## rock-salt magnesium monoxide, substitutional iron impurity at the magnesium site, defect charge +2, spin quantum number 2, local symmetry approx. D4h
r²SCAN on HSE06 geometries results
total spin population on the Fe atoms: 3.45 electrons
total spin population on the Mg atoms: 0.04 electrons
total spin population on the O atoms: 0.52 electrons